Calculated properties

formula, symmetry, theory, formation energy [eV per atom]
Zn12SnSi5O24, P1, r²SCANh, -2.17